DFT results

| Formula | Symmetry | Method | Remark | Result |
|---|---|---|---|---|
| CsRbO | F-43m, no. 216 | MS2 | - | volume per atom 28 Å³ per atom |
| YScN2 | C2/m | r2SCAN meta-GGA | without LO-TO splitting | highest Γ-point phonon frequency 656 cm^-1 |